Calculated properties

GaSb (space group R-3m), (0001) surface, 14.2 Å film
functional: DFT (LDA)
work function φ: 4.96 eV
measured: GaSb (cubic, F-43m): work function = 4.76 eV (300 K)

Ta2Nb2CN3 (11-20) surface (space group P-3m1, No. 164), d_slab = 6.1 Å
functional: DFT-r2SCAN
work function φ: 3.76 eV

NiCu2Zn3 (space group P-3m1), (10-10) surface, 10.6 Å film
functional: DFT-PBEsol
work function φ: 4.50 eV

Ti2FeIn, (110) film, about 8 Å thick (on the ordered crystal's own axes), with Al for the outermost In
functional: DFT-PBEsol
work function φ: 4.39 eV

Ag2PO4 (space group Fddd), (001) surface, 14.8 Å film
functional: DFT-PBEsol
work function φ: 7.03 eV

SrHfPt (100) surface (space group P4/nmm, No. 129), d_slab = 4.7 Å
functional: DFT-r2SCAN
work function φ: 2.36 eV

Rh2B (001) surface (space group Pnnm, No. 58), d_slab = 4.7 Å
functional: DFT-PBEsol
work function φ: 5.17 eV

La4As2TeS (110) surface (space group Imma, No. 74), d_slab = 9.2 Å
functional: DFT-r2SCAN
work function φ: 2.75 eV

TaAu2Cu (110) surface (space group P4/mmm, No. 123), d_slab = 8.2 Å
functional: BLYP
work function φ: 4.01 eV

Nb5Al3 (space group I4/mcm), (101) surface, 4.5 Å film
functional: r²SCAN+D3(BJ)-ATM
work function φ: 3.99 eV

Ca3Ir2Ge4 (010) surface (space group C2/m, No. 12), d_slab = 4.3 Å
functional: vdW-DF3-opt2
work function φ: 3.92 eV

MgSc2B6, film, in (10-10) orientation,, thickness ≈ 14 Å, indexed as {11-20} in the underlying hexagonal cell
functional: DFT-HSE06
remark: doubtful
work function φ: 3.85 eV

Ti2Ga5 (100) surface (space group P4/mbm, No. 127), d_slab = 9.0 Å
functional: DFT-HSE06
work function φ: 3.92 eV

PtAu8 (001) surface (space group I4/mmm, No. 139), d_slab = 8.1 Å
functional: EV93
work function φ: 4.40 eV

WNi2, film, in (110) orientation,, approx. thickness: 11 Å, orientation: {111} (parent cubic basis), substitution: Pd for outermost Ni
functional: SOGGA
work function φ: 5.27 eV

TaWS3Se, N-for-S substitution (N_S) (site 1 of 3) in a sheet, 1 of 18 replaced
functional: DFT-HSE06
remark: doubtful
work function φ: 5.75 eV